DFT results

With DFT-r2SCAN, we obtain for a (132)-oriented surface of Ta3W2Os [Cmmm] a surface energy of 3.2 J/m2. Calculations on a (001)-oriented surface of beryllium telluride (BeTe) [P4/nmm] with r2SCAN+rVV10 yield a surface energy of 0.1 J/m2. With DFT-r2SCAN, we obtain for a (211)-oriented surface of Y4Ge3 [I-43d] a surface energy of 1.3 J/m2. Calculations on the (001) surface of Ir3Al [Imm2] with DFT-r2SCAN yield a surface energy of 2.2 J/m2. With DFT-r2SCAN, we obtain for a (210)-oriented surface of C15 TmIr2 a surface energy of 2.3 J/m2. Calculations on a (130)-oriented surface of Ti3SiC [Cmcm] with DFT-r2SCAN yield a surface energy of 2.0 J/m2. With r2SCAN+rVV10, we obtain for a (20-1)-oriented surface of In31RuTe16S32 [Cm] a surface energy of 0.6 J/m2. With DFT-r2SCAN, we obtain for the (21-31) surface of V3AsTe3 [P63/m] a surface energy of 0.6 J/m2. Calculations on the (10-12) surface of SrMg2Sb2 [P-3m1] with DFT-r2SCAN yield a surface energy of 0.6 J/m2. With r2SCAN+rVV10, we obtain for a (11-20)-oriented surface of BaAg3Zn2 [P6/mmm] a surface energy of 1.0 J/m2. Calculations on a (001)-oriented surface of MgNb4O10 [P1] with DFT-r2SCAN (remark: may be polar) yield a surface energy of 1.2 J/m2. With r2SCAN+rVV10, we obtain for a (114)-oriented surface of MgSnBi2 [I-42d] a surface energy of 0.6 J/m2. With DFT-r2SCAN, we obtain for a (100)-oriented surface of TmAgMo2O8 [P2/c] a surface energy of 0.4 J/m2. With r2SCAN+rVV10, we obtain for a (031)-oriented surface of Mg3Ni2Al9 [Immm] (no spin) a surface energy of 1.2 J/m2. Calculations on a (110)-oriented surface of Cs2SeS [P21/c] with DFT-r2SCAN yield a surface energy of 0.1 J/m2. With DFT-r2SCAN, we obtain for a (110)-oriented surface of Fe2Ni5Ga [Fmmm] a surface energy of 1.9 J/m2. With r2SCAN+rVV10, we obtain for a (210)-oriented surface of Ga2SbSe [P4/mmm] (remark: perhaps lowered by a distortion) a surface energy of 0.5 J/m2. Calculations on a (110)-oriented surface of FePt2Cu [I4/mmm] with DFT-r2SCAN yield a surface energy of 2.3 J/m2. With DFT-r2SCAN, we obtain for a (10-13)-oriented surface of Sc2Hf3N4 [P-3m1] a surface energy of 1.6 J/m2. Calculations on a (0001)-oriented surface of Ti3C2 [P-3m1] with DFT-r2SCAN yield a surface energy of 1.9 J/m2. Calculations on a (10-2)-oriented surface of Ag8InGa7O16 [P1] with DFT-r2SCAN yield a surface energy of 1.0 J/m2. Calculations on a (114)-oriented surface of D022 TaPd3 with DFT (LDA) yield a surface energy of 2.6 J/m2. Calculations on a (213)-oriented surface of MoZnAl2 [I4/mmm] with DFT-r2SCAN yield a surface energy of 2.1 J/m2. With r2SCAN+rVV10, we obtain for a (100)-oriented surface of Cd3BeSe4 [P-43m] a surface energy of 0.7 J/m2.